DFT results

| crystal | system | method | remark | IR intensity per cell with the field normal to the surface [km/mol] |
|---|---|---|---|---|
| clean Si(111)-2×2 with adatoms | band of the rock of SiH2 bonded to Cl and Si (mixed with the motion of the slab's own bonds; one mode per cell) at the reacting site after the step SiH2Cl2(g) → SiH2Cl* + Cl* (at an adatom and the nearest rest atom (bare Si and bare Si)), lateral cell size 1.5 nm² | rev-vdW-DF2 | not checked against measurements; the product may have lower forms | 0.0 |